First-principles data

| formula | symmetry | theory | result |
|---|---|---|---|
| Y4Rh9Ge5 (yttrium rhodium germanide) | R-3m | DFT-r2SCAN | plasma frequency along the a axis 2.4 eV; Drude plasma energy ħω_p in the c direction 5.0 eV |
| LiAg2Ge (lithium silver germanide) | Fm-3m | DFT-r2SCAN | ħΩ_p 6.7 eV; rms Fermi velocity 1.08 ×10⁶ m/s; DOS at EF summed over both spin channels 0.24 per eV per atom; electron–phonon coupling constant λ 0.52; transport electron-phonon coupling constant 0.52; phonon energy at 50% of the integrated transport EPC strength λtr 7.7 meV |